compound & space group & system & functional & computed band gap [eV] & lab value \\
\hline
Ti$_2$TaPd$_3$Ge$_3$ & No. 38 & - & RPBE & 0.00 & - \\
orthorhombic iridium monosilicide & - & at 2.5 gigapascals & MS2 & 0.00 & - \\
Al$_3$PAs$_2$ & No. 119 & uniaxial strain ∥ [100]: -2.25% & PBE & 1.30 & - \\
hafnium(IV) silicate & No. 216 & - & GW (G0W0 from PBE) & 7.03 & HfSiO4 (amorphous): band gap = 6.0 eV \\
CaMgMnO4 & Fmm2 & - & PBE0 & 3.19 & - \\
Sc3InN4 & Cmmm & - & GW (G0W0 from PBE) & 1.71 & - \\
TiSnS$_4$ & No. 10 & - & r2SCAN+rVV10 & 0.00 & - \\
In2Cu & Fm-3m & +0.8% uniaxial strain along [001] & LDA & 0.00 & - \\
Cd4Sb6ICl & C2 & - & HSE06 & 1.47 & - \\
ordered CuS$_{0.5}$Se$_{0.5}$ & No. 156 & uniaxial strain ∥ [0001]: +0.75% & PBEsol+SOC & 0.00 & - \\
strontium monoxide & No. 194 & in the unit cell of BaO & r2SCAN & 2.54 & unstrained SrO (Fm-3m): band gap = 5.7 eV \\
Hf$_2$ZrS$_6$ & No. 12 & under biaxial strain of -1% in the (001) plane & PBE+D3(BJ) & 0.71 & - \\